Computed values

## volume diffusion of Cl in fcc Cu
RPBE results
remark: the same calculation in r2SCAN missed its lab check
energy of substitutional Cl above the most favourable Cl configuration there: 0.00 eV
E(Cl_Cu + V_Cu pair) − E(most stable Cl state there): 0.24 eV